Calculated properties

* V2CS2 [P-3m1], sheet, 1 layer: DFT (r2SCAN) DOS within ~0.2 eV of E_F 0.327 states/eV per atom
* TlSbO4 [Cmmm], (010) surface, 10.8 Å film: MS2 (remark: doubtful: it includes the strain energy of another functional's geometry) E_surf 0.42 J/m2
* NbVO4 [Cmm2], (100) face, 9.9 Å film: BEEF-vdW DOS within ~0.2 eV of E_F 0.376 states/eV per atom, spin polarisation of the electronic states near the Fermi level 44.00 %, maximum local spin moment 1.913 μB
* Be2MgSe3 [Cc], (010) face, 5.8 Å film: revTPSS electron affinity (EA) 3.19 eV
* Y2Ge2Bi [P4/mbm]: HSEsol DOS within ~0.4 eV of E_F 0.431 states/eV per atom
* GaNaK2As2, (010)-oriented slab, about 7 Å thick, with Rb for the outermost K: TASK IP 1.27 eV
* SnTaZr2Se8, nanosheet: r2SCAN+SOC DOS within ~0.4 eV of E_F 0.222 states/eV per atom
* IrThSi3 [I4mm], neutral hydrogen in an interstitial position, under -2% of biaxial strain in the (001) plane (on the ordered crystal's own axes), 25-atom cell, from the pure elements: DFT (r2SCAN) (remark: doubtful: it includes the strain energy of another functional's geometry) defect formation energy 1.12 eV
* AuMgF5 [P-1]: r2SCAN+rVV10 (remark: doubtful) calculated max. energy gap near E_F 2.781 eV
* Ca4N2ClI [R-3m], neutral copper in an interstitial position, 32-atom cell: DFT (r2SCAN) calculated max. energy gap near E_F 2.301 eV, calculated occupied-unoccupied gap 0.000 eV
* HgBeS2 [R3m]: mTASK calculated max. energy gap near E_F 1.986 eV, calculated occupied-unoccupied gap 1.986 eV
* Ni3Pd2Ru3Ge8 [Pm], neutral germanium-on-nickel antisite (site 2 of 3), 32-atom cell, from the pure elements: r2SCAN+rVV10 defect formation energy 2.57 eV
* In5ZnPd6 [C2/m]: r2SCAN+rVV10 DOS within ~0.4 eV of E_F 0.330 states/eV per atom
* disilicon carbide [P2/m]: DFT (r2SCAN) DOS within ~0.4 eV of E_F 0.104 states/eV per atom
* GaSc3O, (110)-oriented slab, about 13 Å thick (on the ordered crystal's own axes), with In for the outermost Sc: hybrid DFT (HSE06) calculated bandgap energy 0.00 eV
* La3SnO2 [I4/mmm], N substituting for O, 1 in 10: MACE-MPA-0 (machine-learned potential) substitution energy 2.96 eV
* TiHf3P4 [P3m1]: r2SCAN+SOC calculated bandgap energy 0.00 eV
* Al4GaIr5 [P4/mmm], neutral iridium-site vacancy (site 2 of 3), 40-atom cell: DFT (r2SCAN) average outward displacement of the defect's nearest neighbors -0.126 angstrom, largest host-atom relaxation distance 0.126 angstrom
* Ni2AgIn2 [P3m1], (11-20) surface, 6.4 Å film: DFT (r2SCAN) E_surf 1.12 J/m2
* CuAg5 [P-3m1]: hybrid DFT (HSE06) calculated bandgap energy 0.00 eV
* Cu13Ni2 [P-1], neutral copper-on-nickel antisite, 30-atom cell: MS-PBEl DOS within ~0.4 eV of E_F 0.382 states/eV per atom
* CuScSe2 [P2/m]: DFT-PBEsol cell length a 6.233 angstrom, length of lattice vector b 3.863 angstrom, c-axis length 6.648 angstrom, lattice angle β of the conventional cell 90.93 °
* ordered ReO3-type ZrFeF6, neutral fluorine-site vacancy, 32-atom cell: DFT (r2SCAN) average outward displacement of the defect's nearest neighbors -0.135 angstrom, largest host-atom relaxation distance 0.318 angstrom
* CoCuAl5 [R3m]: DFT (r2SCAN) cell length a 2.801 angstrom, c-axis length 43.69 angstrom, density ρ 4.319 g/cm^3, average nearest-neighbor distance ⟨d_NN⟩ 2.545 angstrom, minimum interatomic distance 2.445 angstrom